Calculated properties

According to BEEF-vdW, Cl substituting for Te in 1T-TiTe2 in P-3m1 (1 in 18) (remark: doubtful: it includes the strain energy of another functional's geometry) has a substitution energy of -1.15 eV.
According to SevenNet-0 (machine-learned potential), a carbon-on-nitrogen substitution (C_N) (site 2 of 2) in B5N3P2 in No. 44 (1 out of 21) has a substitution energy of 0.76 eV.